With r²SCAN+U+rVV10, we obtain for VMoO2 [Pc] a volumetric mass density of 5.96 g/cm3 and a formation energy ΔE$_{cp}$ relative to the most competing phases of 237 meV atom⁻¹.

With r²SCAN+rVV10, we obtain for the (0001) Bi$_2$Sn$_5$S$_8$ surface [P-3m1, trigonal] a surface energy per unit area of 0.1 J/m².

With r2SCAN meta-GGA, we obtain for a neutral vacancy on the Ba sublattice in BaAg$_3$Ga$_2$ [P6/mmm, hexagonal] (Ba-rich) a ΔE$_f$ of 2.0 eV.

With r²SCAN+rVV10, we obtain for CrSi$_8$As$_7$S$_8$ [P1, triclinic] a mean atomic volume of 22 A^3/atom.

Calculations on Cu$_3$AsSe$_2$S$_2$ [C2, monoclinic] with HSE06 hybrid DFT yield a formation energy from the elements of -0.3 eV/atom.

With r²SCAN+rVV10, we obtain for Y$_3$Si$_6$N$_{11}$ [P4bm, tetragonal] a mean atomic volume of 12 A^3/atom.

With HSE06 hybrid DFT, we obtain for BaPr$_2$PdO$_5$ [P4/mbm, tetragonal] (remark: 4f levels left out) a calculated smallest direct gap of 4.21 eV and a calculated band-gap energy (incl. SOC) of 4.07 eV.

With r²SCAN+rVV10, we obtain for Ca$_4$As$_2$S [I-42d, tetragonal] a magnetic moment per atom of 0.0 Bohr magnetons per atom.

Calculations on BiAsS$_3$ [Pnma, orthorhombic] with r²SCAN+rVV10 yield a formation energy from the elements of -0.3 eV/atom.

With HSE06 hybrid DFT, we obtain for Dy$_3$GaO$_6$ [Cmc2$_1$, orthorhombic] (remark: 4f levels left out) a calculated band gap of 5.3 eV.

With r2SCAN meta-GGA, we obtain for AlZr$_3$N$_2$ [P6$_3$/mmc, hexagonal] (face: (0 0 1), rich: N) a surface energy of the most stable (001) termination in the N-rich limit of 2.04 J/m² and a WF of the (001) termination with the lowest surface energy at the N-rich chemical potential limit of 4.05 eV.

Calculations on Ag16Cd7RuSi8O32 [P1] with r2SCAN meta-GGA yield a volumetric mass density of 6.41 g/cm3, a formation energy ΔE$_{cp}$ relative to the most competing phases of 99 meV atom⁻¹ and an atomization energy per atom of 4.38 eV/atom.

Calculations on KTiIO$_6$ [P312, trigonal] with an optimally tuned hybrid (PBE-based) yield a tuned short-range Fock exchange fraction α of 24.8 % and a Wannier spread Ω of the orbital used for tuning of 1.50 Å².

With r2SCAN meta-GGA, we obtain for the (10-11) CoRu$_3$ surface [P6$_3$/mmc, hexagonal] an electron work function of 4.7 eV.

With r2SCAN meta-GGA, we obtain for EuGd$_2$BeO$_5$ [Pnma, orthorhombic] a formation energy from the elements of -3.3 eV/atom.

Calculations on Lu$_3$Pd$_4$ [R-3, rhombohedral] with r²SCAN+rVV10 yield a volumetric mass density of 11.87 g/cm3, a formation energy ΔE$_{cp}$ relative to the most competing phases of -7 meV atom⁻¹, an atomization energy per atom of 5.47 eV/atom and a total density of states (TDOS) at E$_F$ of 0.36 per eV per atom.

With r²SCAN+U with 4 eV on Mn, we obtain for Mn$_2$Sn$_3$O$_8$ [C2/m, monoclinic] (element: O, face: (0 1 0), u: Mn 4) an E$_f$(V_O) at the surface of 0.00 eV.

With r²SCAN+U+rVV10, we obtain for R-phase BFO a magnetic moment per atom of 0.0 Bohr magnetons per atom. Experimentally, BiFeO3 (perovskite) has a saturation moment per atom of 0.01 μB (in a saturating field, 5 K, weak ferromagnetism of canted antiferromagnet, epitaxial film, SQUID magnetometry).

Calculations on the Ni interstitial in Zr$_2$TaC$_3$ [I4/mmm, tetragonal] with r2SCAN meta-GGA yield a binding energy of a single interstitial Ni atom of -3.32 eV, a V(host + one Ni atom) − V(host) of 16.6 Å3 and a Ni-induced change in net cell magnetic moment (one atom added) of 0.00 μB.

Calculations on lithium bismuthate [Pccn, orthorhombic] with r²SCAN0 yield a calculated smallest direct gap of 2.86 eV, a calculated band-gap energy (incl. SOC) of 2.90 eV, a volumetric mass density of 7.73 g/cm3 and a formation energy ΔE$_{cp}$ relative to the most competing phases of 9 meV atom⁻¹. In experiments on it, the optical gap is 1.7 eV (diffuse reflectance).

Calculations on Na2Ti2Si2O9 [Pbcn] with r²SCAN+U yield a calculated band gap of 4.0 eV.

Calculations on the (01-12) yttrium cyanamide surface [R-3c, rhombohedral] with r2SCAN meta-GGA yield a r2SCAN molecular adsorption energy of H$_2$ of -0.15 eV.

With r2SCAN meta-GGA, we obtain for CaPtZn [Pnma, orthorhombic] a volumetric mass density of 8.47 g/cm3, a formation energy ΔE$_{cp}$ relative to the most competing phases of -31 meV atom⁻¹, an atomization energy per atom of 3.94 eV/atom and a total density of states (TDOS) at E$_F$ of 0.33 per eV per atom.

With the study of adsorption in HSE06 (starting from r²SCAN's structures), we obtain for the (100) Ca$_2$Ni$_3$O$_8$ surface [C2/m, monoclinic] (slab: large) an OH adsorption energy (HSE06) of 1.28 eV.